Simulation summary

rev-vdW-DF2 gives the band of the umbrella of CH3 bonded to Al (2 modes per cell) at the reacting site after the step O-H* + AlMe3 → O-AlMe2* + CH4 on a-InGaZnO4 (6.9 OH/nm²) (1.2 nm² per periodic cell) (remark: not checked against measurements; one small patch, and a learned potential made the glass; the product may have lower forms) an I_IR per cell (E ⊥ surface) of 6.6 km/mol.
r2SCAN + T-matrix and Boltzmann transport predicts that Cu substituting for Si in 3C-silicon carbide (F-43m, no. 216) (300 K, defect conc. 1E20/cm3, q = -1, 2 unpaired e⁻, relaxation-time approx., excl. free-carrier scattering) (remark: this method missed its lab check on dopants that give free carriers; the defect's scattering is probably a little low; leaves out scattering by the defect's spin or reorientation; may not be converged in the phonon mesh; rough, as its electronic state depends on the k-points; sensitive to a small gap between the defect's levels) has a phonon frequency at 50% thermal conductivity accumulation of 4.5 THz and a Λ_ph at 50% cumulative κ_ph of 110 nm.
r2SCAN+rVV10 gives wurtzite GaN with Li on 8.33% of the cation sites and Zr on 16.7% of the cation sites (stress-free, one quasi-random Ga36Zr8Li4N48 cell) (remark: the same calculation in HSE06 missed its lab check) a calculated band gap (counting any defect levels) of 1.60 eV.
harmonic transition-state theory on rev-vdW-DF2 gives the reaction Al(CH3CH(CH2)CH3)2Cl* → Al(CH3CH(CH2)CH3)Cl* + CH3CH(CH2)CH3* on Al/Cu-terminated θ-CuAl2(101) (remark: this method missed its lab check on barriers) a lg(k_fwd/s⁻¹) at 200 °C of 8.4, a lg(k_fwd/s⁻¹) at 300 °C of 9.1, a lg(k_fwd/s⁻¹) at 400 °C of 9.6, a log10 of the reverse reaction rate per site in s⁻¹ at unit coverages and 300 °C of 8.3 and a common logarithm of the reaction probability per molecule striking the surface from the gas at 300 °C of 0.0.
hybrid DFT (HSE06) predicts that an added O atom (bonded to 1 H at 0.96 Å, 1 Ga at 1.89 Å and 1 Al at 1.96 Å; 0.9 Å into the amorphous Al2SiO5 from the interface at the Ga face (0001) of GaN) at a Ga dangling bond (backed by three N) with added OH (charge 0; 0.2 Å into the amorphous Al2SiO5 from the interface at the Ga face (0001) of GaN) in a stack of Al2SiO5 layer on the (0001) surface of GaN (remark: one small model of the interface) has an IAO partial charge on O in the ground state of -0.73 e.
DFT (PBEsol) gives the band of the scissor of GeH2 bonded to Ge (mixed with the scissor of GeH2 bonded to two Ge; one mode per cell) at the reacting site after the step Ge2H6(g) → Ge2H5* + H* (at the two atoms of one dimer (bare Si and bare Ge)) on clean Si(001)-2×1 (2.4 nm² cell) (remark: not checked against measurements; the product may have lower forms) an I_IR per cell (E ⊥ surface) of 0.0 km/mol.
PBE0-D3(BJ)/SMD//B3LYP-D4 gives the Si–O bond-breaking step in the wet etching of SiO2 (modeled by the Si(OSiH3)2(OH)-OH cluster) by aqueous HF with H3PO4 (3 extra explicit H2O, [preassociated etchant] = 1 M, associative mechanism) (remark: this method missed its lab check) a Gibbs free energy of the reactant complex relative to the separated reactants at 25 °C of 23.6 kJ mol⁻¹, an activation free energy ΔG‡ from the isolated reactants to TS1 at 25 °C (H transfer with formation of the Si-F bond) of 60.0 kJ mol⁻¹, a ΔG of the first intermediate (adduct) vs. separated reactants at 25 °C of 36.4 kJ mol⁻¹, a relative free energy at 25 °C of the adduct formed as the second intermediate, with the sum of the isolated reactants set to zero of 36.6 kJ mol⁻¹, a Gibbs energy ΔG of the Si–O bond-breaking transition state TS3 at 25 °C referenced to infinitely separated reactants of 51.7 kJ mol⁻¹ and a ΔG of the product complex vs. separated reactants (25 °C) of 3.8 kJ mol⁻¹.
binary-encounter-Bethe (BEB) theory on G0W0 levels//ωB97X-D3(BJ) gives gaseous BH(NEtMe) (name: (ethylmethylamido)hydridoboron) (remark: not checked against measurements) a total ionization cross section at an incident electron energy of 8 eV of 0.0395 Å², a total ionization cross section at an incident electron energy of 10 eV of 0.336 Å², a total ionization cross section at an incident electron energy of 12 eV of 0.834 Å², a total ionization cross section at an incident electron energy of 15 eV of 1.97 Å², a total ionization cross section at an incident electron energy of 20 eV of 4.94 Å² and a total ionization cross section at an incident electron energy of 30 eV of 9.34 Å².
harmonic transition-state theory on optB88-vdW//rev-vdW-DF2 predicts that *CH3CH2I → *C2H5 + *I on Mo(110) predosed with fluorine to 10.7 atoms nm⁻² (slab cell with a surface area of 1.12 nm²) (remark: the same calculation in rev-vdW-DF2 missed its lab check on clean surfaces' barriers; the layer has a lower arrangement that the search missed; the layer rearranges into a higher form than its reference, and a lower one may exist; any barrier to entering the layer is left out; further bonds break past the saddle) has a log10(s_r) at 300 °C, with s_r the reactive sticking coefficient without blocking by the layer of 0.0.
DFT (r2SCAN) predicts that an O atom (bonded to 3 Ga; 3.76 Å from the defect) (the lower in shift of 2 such) at interstitial H (charge -1; as a hydroxyl; nearest metals Ga at 2.3 Å, Ga at 2.3 Å, Ga at 2.4 Å, Ga at 2.5 Å and Ga at 2.9 Å) in Ga2O3 in the amorphous state (remark: not checked against measurements; a learned potential made the glass; metals trap two of the electrons; includes a lasting rearrangement of the glass; without the cell's charged background, about 0.2 eV higher per unit of positive charge; with the core hole its sign may differ) has an initial-state oxygen 1s core-electron binding energy minus its mean value in the film without defects of 0.07 eV and an initial-state O 1s core-level shift (CLS) from the same atom's binding energy in the pristine structure of -0.04 eV.
TASK on r2SCAN geometries gives beryllium-doped InSb (F-43m) with a dopant concentration of 4.5×10²⁰ atoms/cm³ (3.12% of the indium replaced) (without spin-orbit coupling, r2SCAN+rVV10 cell size and shape kept as before doping, periodically spaced neutral dopants) (remark: not checked against measurements) a number of mobile holes per impurity atom of 1.
rev-vdW-DF2 gives the Rh(acac)3* → Rh(acac)2* + acac* step on rhodium (111) bearing 0.6 adsorbed acetylacetonate per nm² (1.57 nm² cell, acac: acetylacetonate) (remark: this method missed its lab check on clean surfaces' barriers; any barrier to entering the layer is left out; an earlier saddle may be higher) an E_TS − E(gas-phase reactant) of -0.96 eV.
rev-vdW-DF2 gives ZrSSe (S/Zr/Se, bottom to top) atop monolayer SnSe2, AbC AcB stacking (site order bottom to top, uppercase = anion, coherently strained layers) (remark: not checked against measurements) a dipole potential step (upper vacuum relative to lower vacuum) of -89.7 mV, an interlayer shear mode (SM) frequency for rigid layers of 12.4 cm-1 and a rigid-layer LBM frequency of 30.0 cm-1.
DFT (r2SCAN) gives cubic NiAl (nickel monoaluminide) (Pm-3m, no. 221) (sheared along [100] on (001), cell otherwise free to relax) a minimum phonon frequency over q-points commensurate with a small supercell at a shear strain of 14% (excluding acoustic modes at Γ, imaginary given as negative) of 2.10 THz and a minimum phonon frequency over q-points commensurate with a small supercell at a shear strain of 17.5% (excluding acoustic modes at Γ, imaginary given as negative) of 1.06 THz.
DFT (PBEsol) predicts that random substitution of ruthenium by vanadium in hexagonal Ru (ruthenium) (P63/mmc, no. 194) (concentration of 3.1 per 100 host sites) has a crystallographic density D_x of 12.5 g cm⁻³ and a (V − V_perfect)/V_perfect at equal number of lattice sites (uncertainty ≥ 0.5 pp) of -0.1 %.
RPBE ΔSCF on r2SCAN+rVV10 geometries predicts that a C atom (in C2H5Ga; bonded to 2 H, C and Ga) of reacted GaEt3 (split into C2H5Ga (on Pt) and 2 × C2H5 (on Pt)) on bare Pt(111) (coverage 0.94 per nm²) (remark: not checked against measurements; other products may be lower) has a core-level C 1s binding-energy shift (relative to C bonded to 2 H, C and Ga in gaseous GaEt3, after adding the adsorbate-free surface's work function) of -0.13 eV.